1. α-Al2O3 (space group R-3c), Ga on Al's site next to interstitial O, charge -1, spin 1/2, about C1 symmetry, nucleus: Al with 6 O at 1.83 to 2.05 Å, 1.85 Å from the atom with the most spin: HSE06 hybrid DFT (remark: this charge is never the stable one; the isotropic part lacks core polarization) ²⁷Al isotropic hyperfine coupling constant -13.2 MHz, b(²⁷Al) = (A<sub>∥</sub> − A<sub>iso</sub>)/2 0.78 MHz
2. AlN, (V<sub>Al</sub>–Hf<sub>Al</sub>) defect complex, charge -1, spin 1/2, about C1 symmetry, nucleus: Al with 4 N at 1.87 to 1.90 Å, 1.87 Å from the atom with the most spin: PBEsol on HSE06 geometries (remark: the isotropic part lacks core polarization) ²⁷Al isotropic hyperfine coupling constant -22.0 MHz, b(²⁷Al) = (A<sub>∥</sub> − A<sub>iso</sub>)/2 0.77 MHz